DFT results

ωB97M-V/SMD//B3LYP-D4 with 12 explicit outer waters predicts that aqueous [Te(C6H4O2)(OH)2(H2O)] (square pyramidal, singlet, ligand bound by 2 phenolic O; ligand, in any protonation state: catecholate) has a net IAO charge on the outer-sphere waters of 0.04 e.
HSE06 on r2SCAN geometries gives brittle cleavage parallel to the (111) crystallographic plane of titanium dioxide in P4$_2$/mnm (rutile structure, stepped cleavage, 5.46 Å × 10.69 Å surface cell with γ = 102°) (remark: not checked against measurements; may depend on the slab's thickness; the clean faces are a reconstruction, which may need heat to form) a relaxed cleavage energy (sum over both faces, most stable structure found in r2SCAN) of 2.13 J m⁻².
ωB97X-D3(BJ) predicts that gaseous P(NH2)(OtBu)2 (name: aminobis(tert-butoxy)phosphine) has a P–N distance of 1.688 angstrom, a distance from central P to ligand O of 1.636 angstrom, a N–P–O interatomic angle of 99 deg and a ∠O–P–O of 97 deg.
r2SCAN+rVV10 predicts that the reaction O-H* + Ni(iPr-amd)2 → O-Ni(iPr-amd)* + HiPr-amd (first ligand exchange; iPr-amd = N,N'-diisopropylacetamidinato) on hydroxylated α-cristobalite SiO$_2$(101) with 4.9 single silanols per nm² (A = 1.63 nm² per surface cell) (remark: this method missed its lab check on barriers; a spin crossing wasn't calculated; the path was followed in a higher electronic state; the saddle covers only part of the step) has an activation barrier relative to the adsorbed state of 0.55 eV, an apparent barrier referenced to separated reactants of -0.93 eV, a reverse activation energy from the adsorbed products of 0.76 eV and an energetic span δE, max(E$_j$ − E$_i$) with state j after state i, desorption included of 1.28 eV.
r2SCAN+rVV10//rev-vdW-DF2 gives the reaction Al(CH3CH(CH2)CH3)3* → Al(CH3CH(CH2)CH3)2* + CH3CH(CH2)CH3* on Al/Cu-terminated η2-CuAl(001) (axes b < c < a) (remark: this method puts whole depositions too far uphill; a pose with a barely broken bond is lower) a Δ$_r$E for separately adsorbed species of -0.46 eV.
DFT (r2SCAN) predicts that $\mathrm{Al_{La}}$–$\mathrm{Zr_{La}}$ in hexagonal lanthanum oxide in P$\bar{3}$m1 (charge +1, C1 but nearly Cs symmetry, local vibrational mode: the 3rd highest of 4 found about its light atoms) has a proportion of the vibrational mode's kinetic energy localised on the aluminum of the defect of 0.39, a KE(O)/KE(mode) for O at 1.81 Å from defect Al (higher ratio of 2 such atoms) of 0.36, a fractional contribution to the mode's kinetic energy from the smaller contributor of 2 oxygen atoms 1.81 Å from the defect's aluminum of 0.17 and a tilt of the defect Al atom's oscillation direction away from the c-axis of 85 deg.
hybrid DFT (HSE06) gives $\mathrm{Mg_{Ga}}$–$\mathrm{Mn_{Ga}}$ in wurtzite gallium nitride in P6$_3$mc (charge -1, spin 2, about Cs symmetry, nucleus: Ga with 4 N at 1.92 to 1.96 Å, 3.21 Å from the atom with the most spin, mean of 2 alike) (remark: the isotropic part lacks core polarization) a gallium-69 contact hyperfine constant of 10.4 MHz and a ⁶⁹Ga anisotropic hyperfine parameter b (A∥ = a + 2b) of 0.72 MHz.
harmonic transition-state theory on RPBE//rev-vdW-DF2 gives the reaction Sc(CH3NCH2)(N(CH3)2)* → Sc(N(CH3)2)* + CH3NCH2* on Sc/Si-terminated ScSi(010) (axes c < a < b) a base-10 logarithm of the forward reaction rate constant in s⁻¹ at 200 °C of -8.5, a base-10 logarithm of the forward reaction rate constant in s⁻¹ at 300 °C of -4.7, a base-10 logarithm of the forward reaction rate constant in s⁻¹ at 400 °C of -2.0 and a log10 of the reverse rate constant in s⁻¹ at 300 °C, per site at unit coverages of 7.2.
HSE06 ΔSCF predicts that an O atom (bonded to 3 Al at 1.73 to 1.94 Å; 3.7 Å from the defect's centre; 3.7 Å into the amorphous Al2O3 from the interface) at interstitial H (charge -1; 4.7 Å into the amorphous Al2O3 from the interface) in a stack of a-HfO$_2$/a-Al$_2$O$_3$ stack (remark: atoms' shifts narrowly missed their lab check; one small model of the interface; not converged with the cell's size) has an O 1s chemical shift from the average binding energy in the bulk-like region of the amorphous Al$_2$O$_3$ in the absence of the defect of -0.32 eV.
DFT-PBEsol predicts that a supported Sb_4 cluster on a single layer of MoSe$_2$ (lowest-energy structure found, unreacted with the surface) (remark: the same calculation in r2SCAN+rVV10 missed its lab check) has an energy per atom to break the cluster up completely into isolated adatoms on the surface of 2.36 eV, a binding energy of one atom to the rest of the adsorbed cluster, relative to an isolated adatom (positive if bound) of 3.84 eV, a per-atom atomisation energy of the adsorbed cluster into gas-phase atoms, leaving the clean slab of 2.70 eV and an E_2 + E_2 − E$_N$ (adsorbed clusters, N the total number of atoms) of 3.36 eV.
HISS gives a Ga DB (As_3 back-bonds) with added H near the Al$_2$O$_3$/In$_{0.5}$Ga$_{0.5}$As(110) interface (1.1 Å beneath interface 1 in In$_{0.5}$Ga$_{0.5}$As, upper (110) In$_{0.5}$Ga$_{0.5}$As–Al$_2$O$_3$ interface) (remark: one site in one model; shallow levels aren't counted; a lower structure may be missing) a charge state stable throughout the band gap of In$_{0.5}$Ga$_{0.5}$As of 0.00 e.
PBE0-D3(BJ) on r2SCAN+rVV10 geometries gives the reaction Si-C + H2S → Si-SH + H-C of one molecule with one Si-C bond in SiCO glass without hydrogen (carbon content 9 at.%, represented by Si$_{42}$C$_{10}$O$_{64}$) (reaction at Si having 2 Si–O and 2 Si–C bonds, cleaving a representative 1.89 Å bond to C that is 4-fold coordinated by Si at 82°, 112° and 120° to the cleaved bond) (remark: barely checked against measurements; the glass is a bond-switching model; probably about 0.2 eV too low, to judge by coupled cluster on molecules) a transition-state energy relative to the gas-phase molecule and pristine glass of 3.27 eV and an E$_a$ (from the molecule's lowest state next to the bond) of 3.72 eV.